According to r²SCAN, a ScZrRuCo(110) slab (F-43m, No. 216) (d_slab = 4.5 Å) has a mean distance to the nearest neighbour of 2.551 Å, a distance between the film's outermost nuclei of 2.477 Å and a shortest distance between two atoms of 2.524 Å.
According to r²SCAN, the (010) surface of In3BAs2Sb2 (Cm) (6.3 Å film) has a mean distance to the nearest neighbour of 2.400 Å, a distance between the film's outermost nuclei of 4.891 Å and a shortest distance between two atoms of 2.007 Å.
According to r²SCAN, a Ni3InBi(11-20) slab (P-6m2, No. 187) (d_slab = 8.5 Å) has a mean distance to the nearest neighbour of 2.521 Å, a distance between the film's outermost nuclei of 7.162 Å and a shortest distance between two atoms of 2.463 Å.
According to r²SCAN, a PtPdAgB(11-20) slab (R3m, No. 160) (d_slab = 6.1 Å) has a mean distance to the nearest neighbour of 2.219 Å, a distance between the film's outermost nuclei of 4.646 Å and a shortest distance between two atoms of 1.988 Å.
According to r²SCAN, the (100) surface of PdAuAgIn (I-4m2) (6.2 Å film) has a mean distance to the nearest neighbour of 2.798 Å, a distance between the film's outermost nuclei of 4.514 Å and a shortest distance between two atoms of 2.734 Å.
At the HSE level, a PbSnSTe(010) slab (P21/m, No. 11) (d_slab = 6.5 Å) shows a mean distance to the nearest neighbour of 2.710 Å, a distance between the film's outermost nuclei of 4.605 Å and a shortest distance between two atoms of 2.399 Å.
According to GGA-PBEsol, the (111) surface of Cs2UBr6 (Fm-3m) (6.4 Å film) has a mean distance to the nearest neighbour of 2.959 Å, a distance between the film's outermost nuclei of 3.157 Å and a shortest distance between two atoms of 2.753 Å.
At the r²SCAN level, a Sr3Pd2Ge4(110) slab (C2/m, No. 12) (d_slab = 7.8 Å) shows a mean distance to the nearest neighbour of 2.645 Å, a distance between the film's outermost nuclei of 6.405 Å and a shortest distance between two atoms of 2.401 Å.
According to rVV10, an isolated sheet of BiSF (Pnma, No. 62) (number of layers: 3) has a mean distance to the nearest neighbour of 2.523 Å, a height between the outermost atoms of 11.91 Å and a mean spacing of the layers of 4.387 Å.
According to r²SCAN, a LiZrRhPb(110) slab (F-43m, No. 216) (d_slab = 13.7 Å) has a mean distance to the nearest neighbour of 2.704 Å, a distance between the film's outermost nuclei of 14.33 Å and a shortest distance between two atoms of 2.596 Å.
At the r²SCAN level, a Nb8Mn(100) slab (I4/mmm, No. 139) (d_slab = 19.3 Å) shows a mean distance to the nearest neighbour of 2.718 Å, a distance between the film's outermost nuclei of 17.59 Å and a shortest distance between two atoms of 2.544 Å.
At the r²SCAN level, a Ta3V(110) slab (Fm-3m, No. 225) (d_slab = 6.8 Å) shows a mean distance to the nearest neighbour of 2.725 Å, a distance between the film's outermost nuclei of 4.522 Å and a shortest distance between two atoms of 2.670 Å.